{"compound": "cubic zinc-blende GaN with 16.7% of the cations substituted by Er", "system": "fully relaxed Ga₄₀Er₈N₄₈ supercell, one special quasi-random structure", "method": "r2SCAN+rVV10", "volume per cation site [Å³]": 24.41}
{"compound": "O₂ interstitial in amorphous InGaZnO₄ with a low mass density of 5.24 g cm⁻³", "system": "vs. gas-phase O₂, Fermi level set to the CB edge, site by a void, relaxed structure for q = 0: triplet O₂, zero metal coordination on each O", "method": "r2SCAN", "remark": "a learned potential made the glass; not checked against measurements, and a related check on crystals missed; without dispersion; one site in one model; includes a lasting rearrangement of the glass", "formation energy (charge -1) [eV]": -0.48, "formation energy (charge -2) [eV]": -1.22}
{"compound": "boron at a Σ5 coincidence-site-lattice symmetric tilt boundary in fcc Cu, (310) plane and [001] tilt axis", "system": "interstitial solute, 4.95×10¹⁴ atoms/cm²", "method": "r2SCAN", "shortest B-Cu distance [Å]": 2.08, "Bader charge of the B solute [e]": -0.35, "expansion normal to the boundary, relative to the clean one [Å]": 0.26}
{"compound": "gaseous Rh(hfac)(C2H4)2", "system": "name: bis(ethylene)(hexafluoroacetylacetonato)rhodium", "method": "B2GP-PLYP-D3(BJ)//ωB97X-D3(BJ)", "remark": "not checked against measurements", "vertical ionization energy [eV]": 8.34, "adiabatic ionization energy [eV]": 8.14, "vertical electron affinity [eV]": 1.02, "adiabatic electron affinity [eV]": 1.51, "anion vertical detachment energy [eV]": 1.77}